When PtAg₃ (Pm-3m, #221) (under uniaxial strain of +1% in the [111] direction) is calculated with EAM (force field), the lowest optical-branch frequency at the BZ center (negative for an imaginary mode) is 98.82 cm^-1.

When FeCo₄Pd (P2/m, #10) is calculated with DFT-PBEsol, the lowest optical-branch frequency at the BZ center (negative for an imaginary mode) is 109.4 cm^-1.